Relaxed structures from a DFT study of the reaction O-Sn(NMe2)3* + O3 → O-Sn(NMe2)2(NMeCH2-OOOH)* (oxidant's insertion; following O-H* + Sn(NMe2)4 → O-Sn(NMe2)3* + HNMe2; the grafted Sn is bonded to one O and one OH of the surface) on hydroxylated rutile SnO2(110), with 4.7 terminal OH and 4.7 bridging OH per nm²

They can include metastable forms and reference structures, such as a clean host or a free molecule. Learned potentials proposed many of the starting structures, and made any amorphous part.

A slab (C6H41N3O111Sn49), relaxed in r2SCAN+rVV10 with the first 90 atoms held:
210
Lattice="11.7086 0 0 4.0184 10.9974 0 0 0 35" pbc="T T F"
H 0.828 0.143 6.003
H 3.453 1.976 6.006
H 6.062 3.806 6
H 8.692 5.643 6.003
H 11.317 7.475 6.007
H 13.927 9.304 6.001
O 2.922 1.295 6.444
O 5.537 3.125 6.444
O 8.164 4.962 6.444
O 10.786 6.794 6.445
O 13.402 8.622 6.445
O 4.319 10.459 6.444
H 6.565 1.755 6.693
H 9.187 3.588 6.692
H 11.807 5.422 6.694
H 2.718 7.256 6.695
H 5.341 9.089 6.694
H 7.963 10.921 6.693
O 7.095 1.01 7.107
O 9.716 2.843 7.107
O 12.337 4.676 7.109
O 3.249 6.51 7.108
O 5.871 8.343 7.108
O 8.492 10.176 7.108
O 9.669 0.12 8.24
O 12.29 1.953 8.241
O 3.202 3.786 8.242
O 5.824 5.618 8.24
O 8.445 7.452 8.241
O 11.066 9.284 8.242
Sn 2.659 1.777 8.392
Sn 5.279 3.61 8.392
Sn 7.901 5.443 8.391
Sn 10.522 7.275 8.392
Sn 13.143 9.109 8.392
Sn 4.056 10.942 8.392
Sn 8.5 1.793 8.464
Sn 11.122 3.626 8.466
Sn 2.034 5.459 8.466
Sn 4.655 7.292 8.465
Sn 7.277 9.125 8.466
Sn 9.898 10.958 8.466
O 4.719 1.633 8.638
O 7.339 3.466 8.635
O 9.961 5.299 8.638
O 12.582 7.132 8.638
O 3.494 8.965 8.635
O 6.116 10.798 8.637
O 7.262 0.776 9.745
O 9.883 2.609 9.745
O 12.504 4.442 9.746
O 3.417 6.274 9.746
O 6.038 8.107 9.745
O 8.659 9.94 9.746
O 11.658 0.071 10.449
O 2.571 1.904 10.45
O 5.192 3.738 10.449
O 7.813 5.57 10.449
O 10.434 7.403 10.45
O 13.056 9.236 10.45
Sn 1.314 0.911 11.747
O 5.114 1.058 11.712
Sn 3.936 2.744 11.747
O 7.735 2.891 11.712
Sn 6.556 4.577 11.747
O 10.356 4.724 11.713
Sn 9.178 6.41 11.747
O 12.977 6.557 11.713
Sn 11.799 8.243 11.747
O 3.89 8.39 11.713
Sn 14.42 10.076 11.748
O 6.511 10.223 11.714
Sn 7.173 0.904 11.802
Sn 9.794 2.737 11.802
Sn 12.415 4.57 11.802
Sn 3.328 6.403 11.802
Sn 5.949 8.236 11.802
Sn 8.57 10.069 11.802
O 9.226 0.759 11.857
O 11.847 2.592 11.857
O 2.76 4.425 11.858
O 5.381 6.258 11.858
O 8.002 8.091 11.858
O 10.623 9.924 11.857
O 2.657 1.782 13.054
O 5.278 3.615 13.054
O 7.899 5.448 13.054
O 10.52 7.28 13.054
O 13.141 9.114 13.054
O 4.054 10.947 13.054
O 7.121 0.973 13.849
O 9.745 2.807 13.846
O 12.365 4.638 13.845
O 3.279 6.47 13.843
O 5.9 8.305 13.843
O 8.526 10.142 13.849
O 3.17 3.822 15.049
O 5.799 5.665 15.044
O 8.423 7.499 15.043
Sn 11.696 0.017 15.105
O 9.646 0.164 15.052
Sn 2.606 1.845 15.102
Sn 8.465 1.845 15.149
O 12.262 1.996 15.05
Sn 5.227 3.685 15.093
Sn 7.855 5.518 15.094
Sn 13.705 5.507 15.144
Sn 4.621 7.343 15.147
Sn 10.475 7.352 15.106
Sn 7.246 9.177 15.142
Sn 13.094 9.186 15.116
O 11.041 9.33 15.055
Sn 5.844 0.012 15.165
O 4.665 1.696 15.189
O 7.287 3.531 15.184
Sn 11.088 3.679 15.152
O 9.914 5.366 15.179
O 12.533 7.199 15.195
O 3.443 9.028 15.187
O 6.064 10.859 15.187
O 7.222 0.84 16.45
O 9.833 2.685 16.444
O 3.358 6.341 16.432
O 5.982 8.206 16.438
O 12.445 4.527 16.452
O 8.592 10.016 16.462
O 5.136 3.807 17.139
O 7.788 5.647 17.14
O 11.627 0.133 17.171
O 2.517 1.934 17.168
O 10.394 7.484 17.169
O 13.022 9.316 17.189
O 5.074 1.12 18.236
O 7.674 2.949 18.226
O 3.821 8.429 18.248
O 10.299 4.797 18.256
O 12.946 6.627 18.302
Sn 3.908 2.783 18.414
Sn 6.532 4.628 18.403
Sn 9.143 6.476 18.443
O 6.454 10.26 18.373
Sn 1.271 0.956 18.472
Sn 7.133 0.97 18.505
Sn 9.731 2.827 18.492
Sn 12.354 4.653 18.512
O 5.376 6.293 18.535
Sn 3.286 6.441 18.478
Sn 5.877 8.297 18.485
Sn 11.787 8.295 18.465
Sn 8.529 10.137 18.524
Sn 14.423 10.132 18.476
O 2.713 4.434 18.628
O 9.217 0.823 18.671
O 11.81 2.646 18.671
O 7.953 8.137 18.699
O 10.603 9.962 18.66
O 2.713 1.742 19.819
O 5.301 3.596 19.77
O 7.908 5.429 19.777
O 10.555 7.253 19.805
O 13.16 9.168 19.814
O 4.149 10.878 19.819
H 3.302 0.99 20.182
H 5.828 2.863 20.2
H 8.442 4.663 20.177
H 11.094 6.492 20.203
O 9.352 3.351 20.423
O 12.053 5.166 20.448
O 8.333 10.726 20.439
O 6.873 1.461 20.454
O 3.294 6.695 20.458
O 5.373 8.389 20.487
H 4.657 7.704 20.603
H 13.658 8.799 20.597
H 8.761 2.693 20.821
H 6.275 0.813 20.859
H 11.496 4.518 20.901
H 3.044 5.89 20.931
H 7.784 10.144 21.031
H 10.759 1.446 21.143
H 11.901 2.755 21.31
H 2.299 2.787 21.588
Sn 4.832 10.117 21.676
C 11.399 1.952 21.858
H 13.52 10.907 22.006
O 2.712 3.404 22.222
H 6.526 7.605 22.246
N 14.74 9.19 22.186
N 6.732 9.705 22.434
N 0.634 1.032 22.47
H 10.761 2.417 22.617
C 13.746 10.12 22.727
H 4.004 7.402 22.774
H 8.116 8.163 22.76
C 7.038 8.338 22.862
H 12.817 9.57 22.914
H 3.28 0.68 22.954
H 13.992 7.466 23.139
C 3.203 8.061 23.108
H 8.542 10.442 23.16
O 1.788 3.42 23.31
C 7.47 10.651 23.265
H 14.05 10.591 23.673
C 0.91 1.318 23.829
H 6.777 8.172 23.917
O 2.018 2.228 24.082
H 3.425 8.387 24.135
H 11.735 1.752 24.317
H 7.228 10.565 24.333
H 1.235 0.441 24.396

A slab (C6H41N3O111Sn49), relaxed in r2SCAN+rVV10 with the first 90 atoms held:
210
Lattice="11.7086 0 0 4.0184 10.9974 0 0 0 35" pbc="T T F"
H 0.828 0.143 6.003
H 3.453 1.976 6.006
H 6.062 3.806 6
H 8.692 5.643 6.003
H 11.317 7.475 6.007
H 13.927 9.304 6.001
O 2.922 1.295 6.444
O 5.537 3.125 6.444
O 8.164 4.962 6.444
O 10.786 6.794 6.445
O 13.402 8.622 6.445
O 4.319 10.459 6.444
H 6.565 1.755 6.693
H 9.187 3.588 6.692
H 11.807 5.422 6.694
H 2.718 7.256 6.695
H 5.341 9.089 6.694
H 7.963 10.921 6.693
O 7.095 1.01 7.107
O 9.716 2.843 7.107
O 12.337 4.676 7.109
O 3.249 6.51 7.108
O 5.871 8.343 7.108
O 8.492 10.176 7.108
O 9.669 0.12 8.24
O 12.29 1.953 8.241
O 3.202 3.786 8.242
O 5.824 5.618 8.24
O 8.445 7.452 8.241
O 11.066 9.284 8.242
Sn 2.659 1.777 8.392
Sn 5.279 3.61 8.392
Sn 7.901 5.443 8.391
Sn 10.522 7.275 8.392
Sn 13.143 9.109 8.392
Sn 4.056 10.942 8.392
Sn 8.5 1.793 8.464
Sn 11.122 3.626 8.466
Sn 2.034 5.459 8.466
Sn 4.655 7.292 8.465
Sn 7.277 9.125 8.466
Sn 9.898 10.958 8.466
O 4.719 1.633 8.638
O 7.339 3.466 8.635
O 9.961 5.299 8.638
O 12.582 7.132 8.638
O 3.494 8.965 8.635
O 6.116 10.798 8.637
O 7.262 0.776 9.745
O 9.883 2.609 9.745
O 12.504 4.442 9.746
O 3.417 6.274 9.746
O 6.038 8.107 9.745
O 8.659 9.94 9.746
O 11.658 0.071 10.449
O 2.571 1.904 10.45
O 5.192 3.738 10.449
O 7.813 5.57 10.449
O 10.434 7.403 10.45
O 13.056 9.236 10.45
Sn 1.314 0.911 11.747
O 5.114 1.058 11.712
Sn 3.936 2.744 11.747
O 7.735 2.891 11.712
Sn 6.556 4.577 11.747
O 10.356 4.724 11.713
Sn 9.178 6.41 11.747
O 12.977 6.557 11.713
Sn 11.799 8.243 11.747
O 3.89 8.39 11.713
Sn 14.42 10.076 11.748
O 6.511 10.223 11.714
Sn 7.173 0.904 11.802
Sn 9.794 2.737 11.802
Sn 12.415 4.57 11.802
Sn 3.328 6.403 11.802
Sn 5.949 8.236 11.802
Sn 8.57 10.069 11.802
O 9.226 0.759 11.857
O 11.847 2.592 11.857
O 2.76 4.425 11.858
O 5.381 6.258 11.858
O 8.002 8.091 11.858
O 10.623 9.924 11.857
O 2.657 1.782 13.054
O 5.278 3.615 13.054
O 7.899 5.448 13.054
O 10.52 7.28 13.054
O 13.141 9.114 13.054
O 4.054 10.947 13.054
O 9.743 2.809 13.848
O 12.359 4.638 13.844
O 3.277 6.475 13.841
O 5.902 8.311 13.845
O 7.122 0.973 13.85
O 8.525 10.142 13.852
O 9.648 0.165 15.048
O 12.26 1.994 15.047
O 3.172 3.827 15.046
O 5.798 5.667 15.037
O 8.418 7.496 15.04
Sn 11.697 0.017 15.107
Sn 2.605 1.849 15.102
Sn 5.228 3.687 15.095
Sn 7.851 5.517 15.1
Sn 13.703 5.509 15.136
Sn 4.625 7.347 15.142
Sn 10.47 7.352 15.1
Sn 7.246 9.176 15.148
Sn 13.094 9.188 15.108
O 11.04 9.331 15.057
Sn 5.843 0.015 15.17
O 4.665 1.699 15.186
Sn 8.467 1.845 15.152
O 7.288 3.532 15.19
Sn 11.083 3.675 15.159
O 9.91 5.364 15.188
O 12.53 7.2 15.195
O 3.445 9.029 15.188
O 6.064 10.859 15.196
O 12.455 4.518 16.444
O 3.364 6.347 16.425
O 7.227 0.844 16.452
O 9.834 2.675 16.458
O 5.984 8.196 16.45
O 8.593 10.008 16.464
O 5.139 3.825 17.144
O 11.624 0.132 17.18
O 2.509 1.95 17.16
O 7.76 5.657 17.154
O 10.373 7.488 17.157
O 13.026 9.324 17.172
O 5.065 1.125 18.176
O 10.302 4.795 18.235
O 7.691 2.959 18.259
O 12.928 6.626 18.258
O 3.834 8.445 18.26
Sn 3.906 2.789 18.411
Sn 6.526 4.625 18.433
Sn 9.14 6.467 18.441
Sn 11.77 8.301 18.426
O 6.452 10.259 18.387
Sn 1.277 0.954 18.47
Sn 7.118 0.984 18.507
Sn 9.739 2.818 18.52
Sn 12.356 4.65 18.496
Sn 3.275 6.456 18.457
Sn 5.886 8.297 18.503
Sn 8.531 10.145 18.526
Sn 14.408 10.136 18.477
O 2.722 4.458 18.639
O 5.351 6.294 18.62
O 9.2 0.81 18.702
O 11.821 2.641 18.662
O 7.958 8.138 18.708
O 10.606 9.967 18.65
O 2.72 1.738 19.797
O 5.304 3.573 19.776
O 7.921 5.421 19.792
O 10.558 7.25 19.79
O 13.179 9.072 19.812
O 4.103 10.911 19.845
H 3.339 1.003 20.146
H 5.84 2.81 20.179
H 8.469 4.673 20.2
H 11.096 6.501 20.192
H 13.697 8.332 20.231
O 6.773 1.466 20.429
O 9.514 3.422 20.44
O 12.078 5.122 20.448
O 3.07 6.886 20.42
O 8.391 10.785 20.423
O 5.427 8.44 20.527
H 4.718 7.774 20.671
H 6.161 0.81 20.801
H 11.44 4.492 20.82
H 2.596 6.177 20.876
H 12.12 2.255 21.015
H 9.138 2.777 21.068
H 7.744 10.346 21.062
Sn 4.717 10.158 21.706
C 12.096 2.254 22.101
H 9.891 1.177 22.192
H 6.992 8.068 22.275
H 11.363 2.999 22.419
N 6.701 10.156 22.351
H 1.371 2.577 22.463
H 13.429 10.059 22.476
N 11.701 0.93 22.592
O 9.04 1.541 22.554
H 13.168 8.319 22.644
H 2.803 1.235 22.7
N 3.475 8.899 22.67
H 4.94 7.401 22.933
C 7.218 8.91 22.926
H 8.309 8.989 23.006
C 13.793 9.162 22.973
H 3.273 6.84 23.053
C 3.089 0.297 23.173
H 4.18 0.294 23.264
C 3.946 7.675 23.285
O 9.584 2.062 23.797
H 6.825 8.709 23.932
C 11.555 0.888 24.018
H 13.63 9.297 24.051
H 2.672 0.273 24.189
H 3.988 7.764 24.381
O 10.177 0.952 24.461
H 12.106 1.711 24.491
H 4.177 10.93 24.457

A slab (C6H41N3O111Sn49), relaxed in r2SCAN+rVV10 with the first 90 atoms held:
210
Lattice="11.7086 0 0 4.0184 10.9974 0 0 0 35" pbc="T T F"
H 0.828 0.143 6.003
H 3.453 1.976 6.006
H 6.062 3.806 6
H 8.692 5.643 6.003
H 11.317 7.475 6.007
H 13.927 9.304 6.001
O 2.922 1.295 6.444
O 5.537 3.125 6.444
O 8.164 4.962 6.444
O 10.786 6.794 6.445
O 13.402 8.622 6.445
O 4.319 10.459 6.444
H 6.565 1.755 6.693
H 9.187 3.588 6.692
H 11.807 5.422 6.694
H 2.718 7.256 6.695
H 5.341 9.089 6.694
H 7.963 10.921 6.693
O 7.095 1.01 7.107
O 9.716 2.843 7.107
O 12.337 4.676 7.109
O 3.249 6.51 7.108
O 5.871 8.343 7.108
O 8.492 10.176 7.108
O 9.669 0.12 8.24
O 12.29 1.953 8.241
O 3.202 3.786 8.242
O 5.824 5.618 8.24
O 8.445 7.452 8.241
O 11.066 9.284 8.242
Sn 2.659 1.777 8.392
Sn 5.279 3.61 8.392
Sn 7.901 5.443 8.391
Sn 10.522 7.275 8.392
Sn 13.143 9.109 8.392
Sn 4.056 10.942 8.392
Sn 8.5 1.793 8.464
Sn 11.122 3.626 8.466
Sn 2.034 5.459 8.466
Sn 4.655 7.292 8.465
Sn 7.277 9.125 8.466
Sn 9.898 10.958 8.466
O 4.719 1.633 8.638
O 7.339 3.466 8.635
O 9.961 5.299 8.638
O 12.582 7.132 8.638
O 3.494 8.965 8.635
O 6.116 10.798 8.637
O 7.262 0.776 9.745
O 9.883 2.609 9.745
O 12.504 4.442 9.746
O 3.417 6.274 9.746
O 6.038 8.107 9.745
O 8.659 9.94 9.746
O 11.658 0.071 10.449
O 2.571 1.904 10.45
O 5.192 3.738 10.449
O 7.813 5.57 10.449
O 10.434 7.403 10.45
O 13.056 9.236 10.45
Sn 1.314 0.911 11.747
O 5.114 1.058 11.712
Sn 3.936 2.744 11.747
O 7.735 2.891 11.712
Sn 6.556 4.577 11.747
O 10.356 4.724 11.713
Sn 9.178 6.41 11.747
O 12.977 6.557 11.713
Sn 11.799 8.243 11.747
O 3.89 8.39 11.713
Sn 14.42 10.076 11.748
O 6.511 10.223 11.714
Sn 7.173 0.904 11.802
Sn 9.794 2.737 11.802
Sn 12.415 4.57 11.802
Sn 3.328 6.403 11.802
Sn 5.949 8.236 11.802
Sn 8.57 10.069 11.802
O 9.226 0.759 11.857
O 11.847 2.592 11.857
O 2.76 4.425 11.858
O 5.381 6.258 11.858
O 8.002 8.091 11.858
O 10.623 9.924 11.857
O 2.657 1.782 13.054
O 5.278 3.615 13.054
O 7.899 5.448 13.054
O 10.52 7.28 13.054
O 13.141 9.114 13.054
O 4.054 10.947 13.054
O 7.121 0.973 13.848
O 9.742 2.811 13.847
O 12.36 4.641 13.843
O 3.28 6.475 13.843
O 5.904 8.309 13.847
O 8.522 10.139 13.852
O 9.649 0.168 15.044
O 12.26 1.994 15.041
O 3.17 3.827 15.049
O 5.8 5.668 15.039
O 8.417 7.495 15.041
Sn 11.698 0.017 15.109
Sn 2.604 1.847 15.102
Sn 5.228 3.688 15.092
Sn 7.852 5.517 15.1
Sn 13.704 5.51 15.138
Sn 4.628 7.35 15.147
Sn 10.47 7.351 15.099
Sn 13.095 9.189 15.106
O 11.04 9.329 15.058
Sn 5.841 0.014 15.164
O 4.664 1.7 15.187
Sn 8.467 1.846 15.151
O 7.288 3.532 15.188
Sn 11.085 3.675 15.151
O 9.91 5.363 15.191
O 12.53 7.2 15.193
O 3.446 9.03 15.186
Sn 7.244 9.174 15.157
O 6.063 10.858 15.194
O 7.227 0.841 16.442
O 12.448 4.517 16.443
O 3.367 6.348 16.425
O 9.836 2.682 16.454
O 5.982 8.194 16.464
O 8.595 10.008 16.463
O 5.137 3.835 17.139
O 11.624 0.137 17.181
O 2.501 1.946 17.16
O 7.765 5.654 17.157
O 10.368 7.479 17.157
O 13.036 9.321 17.166
O 5.073 1.131 18.171
O 7.684 2.957 18.237
O 12.921 6.622 18.235
O 10.304 4.791 18.289
O 3.837 8.445 18.269
Sn 3.905 2.789 18.396
Sn 6.524 4.626 18.428
Sn 11.772 8.301 18.41
O 6.458 10.262 18.38
Sn 1.274 0.948 18.485
Sn 7.118 0.984 18.495
Sn 9.741 2.809 18.511
Sn 12.363 4.646 18.495
Sn 3.275 6.46 18.455
Sn 9.138 6.466 18.451
Sn 5.882 8.308 18.534
Sn 8.534 10.144 18.523
Sn 14.412 10.139 18.484
O 2.729 4.46 18.619
O 5.349 6.297 18.647
O 10.61 9.967 18.636
O 9.195 0.804 18.676
O 11.821 2.644 18.681
O 7.958 8.135 18.71
O 2.725 1.75 19.789
O 5.303 3.572 19.771
O 7.918 5.409 19.797
O 10.56 7.258 19.789
O 13.177 9.061 19.8
O 4.109 10.896 19.844
H 3.346 1.02 20.136
H 5.836 2.818 20.177
H 8.441 4.648 20.202
H 11.094 6.521 20.204
H 13.695 8.294 20.178
O 6.807 1.449 20.438
O 9.409 3.296 20.448
O 2.99 6.876 20.411
O 8.416 10.783 20.41
O 12.169 5.16 20.451
O 5.452 8.475 20.566
H 4.83 7.746 20.746
H 6.166 0.804 20.787
H 2.408 6.194 20.786
H 8.898 2.596 20.879
H 11.685 4.479 20.937
H 7.698 10.414 21.032
H 12.283 2.225 21.193
Sn 4.635 10.215 21.797
C 11.873 2.221 22.202
H 11.041 2.933 22.222
H 2.723 1.513 22.309
H 13.462 7.967 22.3
N 6.654 10.401 22.272
H 3.908 6.77 22.492
H 7.014 8.335 22.488
H 13.431 9.727 22.466
N 11.371 0.896 22.553
C 3.03 0.664 22.917
H 12.647 2.58 22.89
N 3.588 8.842 22.94
C 13.835 8.809 22.893
H 4.123 0.681 22.984
C 7.21 9.265 23.021
H 8.297 9.392 23.079
C 4.136 7.521 23.254
H 5.214 7.571 23.393
H 2.623 0.78 23.924
C 10.834 0.875 23.865
H 13.435 8.695 23.91
H 10.186 1.747 24.027
H 6.825 9.201 24.046
H 14.275 10.97 24.057
H 3.702 7.177 24.202
H 3.862 9.372 24.579
O 11.773 1.029 24.95
O 4.913 10.838 24.989
O 4.139 9.749 25.465
